Simulation summary

AgAuMgZr in No. 216 / r²SCAN / enthalpy of formation: -0.41 eV/atom
H$_{3}$O$_{5}$Tc in No. 1 / r²SCAN+rVV10 / enthalpy of formation: -1.25 eV/atom
BaSnAs in P4/nmm / r²SCAN+rVV10 / enthalpy of formation: -0.90 eV/atom
MgNi$_{8}$Y$_{3}$ in No. 160 / r²SCAN / enthalpy of formation: -0.35 eV/atom
TiV2Cu in P4mm / r²SCAN / enthalpy of formation: -0.01 eV/atom
Cl$_{6}$PbRbRh in No. 149 / r²SCAN+rVV10 / enthalpy of formation: -1.36 eV/atom
C$_{15}$H$_{12}$O$_{7}$ in No. 2 / r²SCAN+rVV10 / enthalpy of formation: -0.38 eV/atom
CsSrCl3 in P4/mbm / r²SCAN+rVV10 / enthalpy of formation: -2.69 eV/atom
Cu$_{4}$F$_{6}$O in No. 1 / r²SCAN / enthalpy of formation: -1.60 eV/atom
RbNa3Be4Cl12 in R32 / r²SCAN+rVV10 / enthalpy of formation: -1.85 eV/atom
C9H14Cl2OTi in P21 / r²SCAN+rVV10 / enthalpy of formation: -0.35 eV/atom
La$_{3}$Si$_{2}$Zn$_{3}$ in No. 63 / r²SCAN / enthalpy of formation: -0.59 eV/atom
Ni$_{2}$ScZn in No. 139 / r²SCAN / enthalpy of formation: -0.40 eV/atom
Sc2BiTe in R3m / r²SCAN+rVV10 / enthalpy of formation: -1.03 eV/atom
CuLa$_{4}$Pd$_{3}$ in No. 25 / r²SCAN / enthalpy of formation: -0.67 eV/atom
BaPt$_{2}$Si$_{4}$ in No. 139 / r²SCAN / enthalpy of formation: -0.64 eV/atom
CoCuNi$_{14}$ in No. 38 / r²SCAN / enthalpy of formation: 0.03 eV/atom
MnNbNi$_{14}$ in No. 123 / r²SCAN / enthalpy of formation: -0.08 eV/atom
AgCdCl$_{6}$Mn in No. 163 / r²SCAN+U / enthalpy of formation: -1.15 eV/atom
Ca$_{3}$Ga$_{4}$ in No. 71 / r²SCAN / enthalpy of formation: -0.55 eV/atom
Bi$_{3}$Sb$_{2}$SeY$_{6}$ in No. 12 / r²SCAN+rVV10 / enthalpy of formation: -1.38 eV/atom
Pd2Zn13 in C2/m / r²SCAN / enthalpy of formation: -0.16 eV/atom
AuV3O9 in C2/c / r²SCAN / enthalpy of formation: -1.98 eV/atom
As$_{3}$Co$_{4}$Ge in No. 6 / r²SCAN / enthalpy of formation: -0.18 eV/atom
NpMoC2 in Pnma / r²SCAN / enthalpy of formation: -0.33 eV/atom
AlNi$_{6}$Pd in No. 123 / r²SCAN / enthalpy of formation: -0.17 eV/atom
NbVGa in Imma / r²SCAN / enthalpy of formation: -0.30 eV/atom
AgK$_{3}$Se$_{4}$ in No. 71 / r²SCAN+rVV10 / enthalpy of formation: -0.81 eV/atom
Co$_{3}$Fr$_{2}$S$_{4}$ in No. 72 / r²SCAN+rVV10 / enthalpy of formation: -0.82 eV/atom
CaMg$_{3}$Zn in No. 11 / r²SCAN / enthalpy of formation: -0.12 eV/atom
Ge$_{3}$IrNi$_{4}$Y$_{2}$ in No. 115 / r²SCAN / enthalpy of formation: -0.61 eV/atom
Cl$_{4}$K$_{2}$O$_{2}$Os in No. 139 / r²SCAN / enthalpy of formation: -1.48 eV/atom